First-principles data

non-polar orthorhombic (Pbcn) Hf0.5Zr0.5O2 with Te on 3.12% of the cation sites, stress-free, one quasi-random Zr16Hf15TeO64 cell by PBEsol (remark: not checked against measurements) -> energy referenced to the polar Pca21 structure 86.5 meV per formula unit